Relaxed structures from a DFT study of O on As's site at the As core of the 90° Shockley partial in AlAs (F-43m)

They can include metastable forms and reference structures, such as a clean host or a free molecule. Learned potentials proposed many of the starting structures, and made any amorphous part.

The defect in the dipole's cell (Al288As287O, charge +1), relaxed in r2SCAN:
576
Lattice="19.6482 -19.728 0.0167 22.0094 19.728 -0.0284 0 0 16.0645" pbc="T T T"
Al 22.729 -16.028 0.012
As 15.68 -13.563 0.009
Al 18.008 -12.737 0.01
As 10.998 -10.265 0.02
As 17.981 -10.272 0.007
Al 20.304 -9.449 0.005
As 20.344 -6.985 0.005
As 27.227 -6.995 0.001
Al 22.662 -6.154 0.002
Al 29.537 -6.216 0.021
Al 8.637 -6.113 0.017
As 36.277 -3.81 -0.006
As 8.525 -3.662 0.017
As 22.795 -3.686 0.001
As 29.604 -3.746 0.018
Al 3.81 -2.871 0.004
Al 18.218 -2.863 0.001
As 18.587 -0.418 -0.006
Al 1.095 0.408 0.012
Al 7.929 0.405 0.036
As 35.473 2.824 0.009
As 21.192 2.902 -0.002
Al 16.676 3.743 -0.004
Al 37.799 3.702 -0.015
Al 23.488 3.813 0.039
As 30.654 6.119 0.038
As 16.719 6.182 0.004
Al 19.002 6.981 -0.002
Al 25.947 6.979 0.029
Al 32.996 6.973 0.003
As 12.145 9.419 -0.015
As 19.064 9.426 0.043
Al 14.443 10.21 0.022
Al 28.394 10.299 0.001
As 28.318 12.757 -0.009
Al 16.716 13.47 0.004
As 23.507 16.003 -0.021
Al 18.886 16.807 -0.023
As 3.429 -0.428 0.07
Al 30.636 3.635 0.1
As 23.566 6.325 0.09
As 21.366 12.579 0.082
As 14.426 12.657 0.075
Al 31.921 -3.023 0.231
Al 13.974 0.608 0.251
Al 21.394 10.072 0.345
As 32.479 -0.614 0.745
Al 11.649 0.603 1.36
As 34.781 -0.625 1.75
As 12.268 -3.572 1.858
As 28.853 -0.468 1.942
Al 24.366 0.458 1.935
As 10.959 2.927 1.92
As 16.974 -16.856 2.012
Al 19.288 -16.022 2.017
As 19.172 -13.564 2.015
As 26.058 -13.526 1.99
Al 14.483 -12.762 2.02
Al 21.484 -12.738 2.013
As 14.481 -10.28 2.014
As 21.452 -10.277 2.01
As 28.331 -10.275 1.997
Al 30.647 -9.527 2.009
Al 9.856 -9.39 2.036
Al 16.82 -9.447 2.017
Al 23.758 -9.445 2.01
As 30.639 -7.091 2.016
As 16.863 -6.977 2.021
As 23.79 -6.985 2.009
As 9.856 -6.9 2.025
Al 19.2 -6.157 2.014
Al 26.097 -6.176 2.006
Al 12.21 -6.054 1.953
As 5.037 -3.652 2.027
As 19.337 -3.691 2.018
As 26.195 -3.708 2.001
Al 35.149 -3.057 2.018
Al 21.673 -2.85 2.004
Al 28.503 -2.93 2.017
Al 14.714 -2.812 1.985
As 22.025 -0.394 1.986
Al 17.552 0.418 2.032
Al 39.318 0.419 1.969
As 4.221 2.862 1.998
As 17.773 2.886 2.007
As 24.686 2.921 1.991
Al 34.2 3.583 2.02
Al 20.074 3.73 2.008
Al 27.061 3.685 2.003
Al 6.484 3.753 1.962
Al 13.224 3.787 1.969
As 34.151 6.081 2.003
As 13.275 6.223 2.004
As 20.156 6.206 2.009
As 27.15 6.157 2.01
Al 8.706 7.011 1.957
Al 15.579 6.974 2.014
Al 22.315 7.366 2.008
O 21.964 9.265 2.007
As 15.576 9.418 2.032
As 29.538 9.453 2.023
Al 17.859 10.232 2.015
Al 25.373 10.49 2.007
As 17.868 12.689 2.017
As 24.825 12.814 2.002
Al 20.163 13.526 2.002
Al 27.192 13.63 2.006
As 20.039 15.981 1.987
Al 22.319 16.836 1.983
As 21.986 19.289 1.985
Al 32.929 -6.314 2.124
Al 7.374 -2.781 2.059
As 15.278 -0.416 2.064
Al 4.638 0.417 2.054
Al 29.501 6.964 2.052
As 7.021 -0.34 2.178
As 31.765 2.784 2.155
As 32.89 -3.876 2.268
Al 31.083 0.411 2.478
As 11.795 -0.387 3.676
Al 21.383 10.061 3.67
Al 11.215 -2.757 3.929
As 38.117 -0.443 3.919
Al 27.705 0.423 3.898
Al 35.74 0.408 3.888
Al 9.859 3.783 3.949
As 23.58 6.33 3.92
As 21.356 12.568 3.921
As 20.439 -16.861 4.023
Al 22.741 -16.028 4.026
As 15.678 -13.572 4.023
As 22.626 -13.571 4.021
Al 18.007 -12.743 4.022
Al 24.924 -12.742 4.015
As 11.001 -10.274 4.039
As 17.983 -10.28 4.02
As 24.883 -10.289 4.016
Al 20.305 -9.454 4.019
Al 27.185 -9.491 4.01
Al 13.329 -9.399 4.016
As 20.348 -6.992 4.017
As 27.183 -7.048 4.016
As 13.347 -6.909 3.995
Al 29.499 -6.34 4.025
Al 22.662 -6.156 4.014
Al 15.708 -6.12 4.027
Al 8.712 -5.993 4.038
As 29.491 -3.917 4.009
As 36.283 -3.786 4.048
As 15.81 -3.653 4.036
As 22.79 -3.692 4.01
As 8.723 -3.483 4.04
Al 3.789 -2.88 4.031
Al 25.103 -2.86 4.005
Al 18.192 -2.846 4.022
As 3.437 -0.431 4.017
As 25.399 -0.397 3.973
Al 1.118 0.413 3.998
Al 14.092 0.387 4.038
Al 20.922 0.438 4.024
As 28.211 2.849 4.034
As 14.315 2.858 3.963
As 21.206 2.902 4.008
As 35.451 2.851 4.009
As 7.558 3.013 3.997
Al 16.61 3.674 4.007
Al 37.795 3.694 3.987
Al 23.502 3.809 3.957
As 16.688 6.13 4.022
As 9.846 6.229 3.961
Al 12.143 7.011 4.009
Al 18.977 6.951 4.017
Al 25.961 6.993 3.993
Al 32.998 6.962 4.02
As 12.139 9.449 4.02
As 19.052 9.401 3.982
Al 28.425 10.343 4.036
As 28.382 12.821 4.016
Al 16.717 13.486 4.027
Al 23.606 13.538 4.031
As 23.493 15.993 3.991
Al 18.883 16.828 3.987
As 18.585 -0.401 4.078
As 30.651 6.112 4.084
As 26.07 9.471 4.059
Al 14.45 10.2 4.054
As 14.444 12.636 4.092
Al 30.623 3.627 4.152
Al 31.702 -3.047 4.271
Al 8.045 0.616 4.271
As 31.191 -0.626 4.805
Al 10.367 0.603 5.383
As 28.877 -0.612 5.78
As 34.807 -0.491 5.927
Al 39.3 0.409 5.936
As 10.974 2.937 5.936
As 22.499 9.453 5.857
As 16.954 -16.864 6.025
Al 19.276 -16.031 6.03
As 19.163 -13.571 6.032
As 26.056 -13.524 6.038
Al 14.517 -12.725 6.032
Al 21.478 -12.746 6.03
As 14.496 -10.255 6.021
As 21.444 -10.285 6.029
As 28.333 -10.273 6.021
Al 23.75 -9.455 6.022
Al 30.643 -9.505 6.048
Al 9.849 -9.396 6.048
Al 16.833 -9.44 6.027
As 16.875 -6.978 6.021
As 23.775 -6.998 6.025
As 9.852 -6.906 6.043
Al 19.209 -6.157 6.024
Al 26.083 -6.204 6.026
Al 12.203 -6.057 6.024
As 5.012 -3.698 6.026
As 19.345 -3.697 6.019
As 26.156 -3.746 6.023
As 12.256 -3.571 6.024
Al 28.467 -3.034 6.007
Al 35.127 -2.956 6.038
Al 21.68 -2.853 6.018
Al 7.329 -2.802 6.031
As 22.04 -0.4 6.023
Al 24.344 0.489 5.986
As 4.213 2.871 6.024
As 17.742 2.864 6.019
As 24.65 2.958 5.981
Al 13.261 3.722 5.981
Al 20.051 3.7 6.017
Al 27.019 3.72 6.012
Al 6.485 3.755 6.03
As 13.279 6.176 6.003
As 20.166 6.161 6.013
As 27.115 6.185 6.018
As 34.197 6.157 6.028
Al 8.708 7.008 5.982
Al 15.578 6.963 6.035
Al 22.478 7.002 6.01
As 15.626 9.41 6.042
Al 17.93 10.226 6.016
Al 24.806 10.296 6.024
As 17.886 12.67 6.014
As 24.81 12.745 6.019
Al 20.19 13.46 5.961
Al 27.132 13.582 6.018
As 20.056 15.945 5.972
Al 22.324 16.841 5.998
As 22 19.298 5.973
As 30.64 -7.065 6.055
Al 32.942 -6.306 6.113
Al 14.671 -2.793 6.063
As 6.748 -0.408 6.103
Al 4.473 0.411 6.062
Al 17.379 0.417 6.073
Al 34.276 3.692 6.053
Al 29.47 6.985 6.061
As 29.526 9.465 6.054
As 32.909 -3.864 6.2
As 14.995 -0.348 6.186
As 31.941 2.833 6.177
Al 32.596 0.451 6.493
As 10.22 -0.405 7.681
Al 10.843 -2.782 7.937
As 25.548 -0.38 7.94
Al 27.936 0.434 7.912
Al 35.971 0.381 7.886
As 20.429 -16.863 8.04
Al 22.729 -16.026 8.043
As 15.679 -13.565 8.043
As 22.629 -13.564 8.039
Al 18.007 -12.738 8.043
Al 24.917 -12.698 8.032
As 17.981 -10.273 8.04
As 24.896 -10.247 8.033
Al 13.332 -9.427 8.034
Al 20.304 -9.449 8.037
Al 27.206 -9.449 8.028
As 13.374 -6.955 8.01
As 20.344 -6.985 8.037
As 27.227 -6.99 8.037
Al 22.661 -6.152 8.034
Al 15.726 -6.148 8.032
As 36.285 -3.815 8.021
As 15.857 -3.692 8.028
As 22.794 -3.684 8.03
Al 3.817 -2.86 8.044
Al 18.216 -2.869 8.032
Al 25.11 -2.838 8.018
As 38.273 -0.469 7.969
As 18.585 -0.425 8.026
Al 1.098 0.409 8.044
Al 20.899 0.429 8.013
As 35.473 2.818 8.042
As 7.624 2.879 8.011
As 21.192 2.883 8.025
As 28.232 2.876 8.001
As 14.4 3.012 8.014
Al 23.513 3.733 8.021
Al 37.798 3.7 8.019
Al 9.879 3.768 7.952
Al 16.683 3.751 8.031
As 9.847 6.212 7.984
As 16.75 6.194 8.038
As 23.622 6.192 8.027
Al 12.153 6.98 8.012
Al 19.044 6.991 8.029
Al 25.952 6.995 8.036
Al 32.988 6.972 8.036
As 12.165 9.421 8.02
As 19.079 9.442 8.029
As 25.983 9.459 8.025
Al 21.372 10.272 7.961
Al 28.318 10.289 8.047
As 21.336 12.724 8.01
As 28.304 12.75 8.03
Al 16.732 13.467 8.025
Al 23.634 13.571 8.027
As 23.516 16.024 8.008
Al 18.9 16.786 7.994
As 10.993 -10.266 8.061
Al 29.539 -6.214 8.057
Al 8.62 -6.119 8.052
As 8.521 -3.665 8.05
As 29.605 -3.744 8.053
As 3.435 -0.418 8.104
Al 7.929 0.405 8.07
Al 30.629 3.638 8.131
As 30.643 6.121 8.07
Al 14.471 10.208 8.056
As 14.44 12.654 8.104
Al 31.923 -3.024 8.267
Al 13.976 0.612 8.283
As 32.482 -0.616 8.782
Al 11.65 0.606 9.392
As 34.787 -0.63 9.783
As 12.263 -3.576 9.89
As 16.972 -16.863 10.044
Al 19.287 -16.025 10.049
As 19.171 -13.566 10.047
As 26.06 -13.523 10.022
Al 21.483 -12.739 10.046
As 14.48 -10.282 10.047
As 21.452 -10.277 10.043
As 28.341 -10.271 10.029
Al 30.66 -9.526 10.041
Al 16.819 -9.45 10.049
Al 23.757 -9.443 10.043
As 30.65 -7.09 10.048
As 23.789 -6.982 10.041
Al 19.199 -6.159 10.047
Al 26.095 -6.166 10.039
Al 12.2 -6.058 9.985
As 26.189 -3.694 10.033
Al 21.672 -2.852 10.037
Al 28.5 -2.923 10.049
Al 14.708 -2.817 10.018
As 28.846 -0.461 9.974
As 22.024 -0.4 10.019
Al 24.368 0.448 9.968
Al 39.319 0.409 10
As 4.223 2.869 10.031
As 10.965 2.932 9.952
As 17.766 2.868 10.039
As 24.685 2.9 10.023
Al 20.064 3.704 10.04
Al 27.052 3.692 10.035
Al 6.486 3.757 9.995
Al 13.231 3.792 10.002
As 34.145 6.078 10.036
As 13.292 6.229 10.037
As 20.173 6.164 10.041
As 27.132 6.163 10.042
Al 8.708 7.014 9.989
Al 15.601 6.981 10.046
Al 22.474 7.012 10.04
As 22.507 9.472 10.04
Al 17.924 10.243 10.047
Al 24.825 10.292 10.04
As 17.877 12.694 10.049
As 24.815 12.754 10.034
Al 20.165 13.524 10.035
Al 27.135 13.601 10.038
As 20.048 15.982 10.02
Al 22.328 16.843 10.016
As 21.989 19.294 10.017
Al 14.478 -12.765 10.052
Al 9.827 -9.395 10.068
As 16.862 -6.98 10.053
As 9.846 -6.904 10.056
As 5.034 -3.667 10.059
As 19.335 -3.695 10.051
Al 35.161 -3.063 10.05
Al 7.362 -2.787 10.092
As 15.273 -0.422 10.095
Al 4.643 0.425 10.086
Al 17.547 0.406 10.064
Al 34.196 3.58 10.052
Al 29.48 6.967 10.083
As 15.627 9.425 10.064
As 29.505 9.453 10.054
Al 32.944 -6.317 10.157
As 7.022 -0.341 10.211
As 31.757 2.786 10.187
As 32.899 -3.879 10.3
Al 31.079 0.414 10.509
As 11.794 -0.387 11.707
Al 27.699 0.429 11.933
Al 35.746 0.402 11.921
Al 24.924 -12.74 12.046
As 24.884 -10.286 12.046
Al 27.186 -9.488 12.037
Al 13.323 -9.401 12.045
As 20.347 -6.992 12.05
As 27.184 -7.044 12.044
As 13.344 -6.911 12.025
Al 22.661 -6.154 12.048
As 29.492 -3.915 12.038
As 22.789 -3.69 12.045
Al 25.1 -2.851 12.044
Al 11.209 -2.757 11.96
As 38.124 -0.457 11.956
As 3.442 -0.423 12.048
As 25.392 -0.385 12.022
Al 1.121 0.415 12.031
As 35.451 2.847 12.04
As 14.32 2.862 11.995
As 21.206 2.882 12.045
As 7.56 3.015 12.028
Al 16.617 3.681 12.037
Al 23.526 3.729 12.04
Al 37.794 3.692 12.017
Al 9.861 3.785 11.981
As 9.851 6.232 11.99
As 23.636 6.194 12.047
Al 12.148 7.013 12.037
Al 25.965 7.008 12.048
As 28.366 12.812 12.039
Al 23.624 13.561 12.033
As 23.501 16.013 12.027
Al 18.896 16.808 12.034
As 20.439 -16.86 12.056
Al 22.741 -16.027 12.059
As 15.677 -13.574 12.053
As 22.626 -13.57 12.053
Al 18.006 -12.744 12.053
As 10.994 -10.276 12.063
As 17.983 -10.281 12.052
Al 20.305 -9.455 12.051
Al 29.501 -6.338 12.053
Al 15.705 -6.123 12.058
Al 8.693 -6 12.066
As 36.29 -3.79 12.085
As 15.808 -3.656 12.067
As 8.718 -3.488 12.071
Al 3.796 -2.87 12.055
Al 18.19 -2.852 12.055
As 18.582 -0.409 12.112
Al 14.092 0.389 12.07
Al 20.919 0.427 12.06
As 28.201 2.855 12.07
As 16.717 6.141 12.052
As 30.639 6.113 12.116
Al 19.018 6.961 12.05
Al 32.989 6.96 12.052
As 19.065 9.418 12.06
As 12.159 9.451 12.05
As 26.006 9.48 12.053
Al 14.478 10.198 12.083
Al 21.36 10.258 12.115
Al 28.345 10.33 12.052
As 14.458 12.634 12.127
As 21.327 12.71 12.057
Al 16.734 13.483 12.071
Al 30.615 3.63 12.185
Al 31.704 -3.047 12.3
Al 8.044 0.616 12.303
As 31.19 -0.625 12.834
Al 10.366 0.604 13.413
As 28.877 -0.612 13.81
As 14.496 -10.255 14.049
As 28.334 -10.273 14.047
Al 28.467 -3.035 14.036
As 34.807 -0.49 13.96
Al 39.301 0.409 13.969
As 10.973 2.938 13.968
Al 13.261 3.722 14.011
Al 20.051 3.7 14.046
As 13.279 6.176 14.031
Al 8.709 7.007 14.01
Al 24.805 10.295 14.048
As 24.81 12.744 14.039
Al 27.132 13.581 14.037
Al 22.323 16.841 14.033
As 22 19.298 14.005
As 16.954 -16.864 14.056
Al 19.276 -16.031 14.062
As 19.163 -13.571 14.064
As 26.056 -13.524 14.068
Al 14.516 -12.725 14.062
Al 21.478 -12.746 14.063
As 21.444 -10.285 14.061
Al 23.75 -9.455 14.053
Al 30.643 -9.505 14.07
Al 9.847 -9.396 14.071
Al 16.832 -9.44 14.058
As 30.64 -7.065 14.083
As 16.875 -6.978 14.053
As 23.775 -6.998 14.057
As 9.851 -6.907 14.068
Al 32.942 -6.305 14.141
Al 19.209 -6.157 14.057
Al 26.083 -6.204 14.056
Al 12.202 -6.057 14.053
As 5.012 -3.698 14.055
As 19.345 -3.697 14.053
As 26.156 -3.747 14.055
As 12.256 -3.571 14.054
Al 35.126 -2.956 14.071
Al 21.68 -2.854 14.056
Al 7.329 -2.802 14.061
Al 14.671 -2.794 14.094
As 6.747 -0.409 14.134
As 22.04 -0.4 14.063
Al 4.473 0.411 14.095
Al 17.379 0.416 14.103
Al 24.344 0.488 14.053
As 4.213 2.871 14.058
As 17.741 2.864 14.05
As 24.649 2.957 14.088
Al 27.018 3.719 14.058
Al 34.276 3.692 14.082
Al 6.485 3.755 14.062
As 20.166 6.161 14.062
As 27.113 6.185 14.073
As 34.197 6.158 14.056
Al 15.578 6.963 14.056
Al 22.478 7.002 14.058
Al 29.469 6.984 14.103
As 15.626 9.411 14.095
As 29.524 9.464 14.052
Al 17.93 10.227 14.071
As 17.887 12.671 14.075
Al 20.191 13.46 14.103
As 20.056 15.945 14.056
As 32.908 -3.864 14.229
As 14.994 -0.349 14.217
As 31.941 2.833 14.206
As 22.498 9.452 14.216
Al 32.595 0.452 14.521
As 10.22 -0.404 15.712
Al 27.942 0.428 15.947
Al 35.965 0.388 15.919
As 13.376 -6.953 16.04
Al 10.848 -2.779 15.968
As 38.267 -0.454 16.006
As 25.556 -0.392 15.988
Al 20.902 0.44 16.049
As 7.622 2.878 16.042
As 28.241 2.87 16.036
As 14.394 3.007 16.047
Al 9.877 3.766 15.983
As 9.843 6.21 16.014
Al 12.148 6.978 16.04
As 26.041 9.449 16.024
Al 23.615 13.547 16.03
As 20.429 -16.864 16.072
As 22.628 -13.565 16.071
Al 24.917 -12.7 16.063
As 24.895 -10.249 16.063
Al 27.206 -9.453 16.056
Al 13.337 -9.425 16.063
Al 15.728 -6.145 16.064
As 15.859 -3.689 16.059
Al 25.114 -2.846 16.057
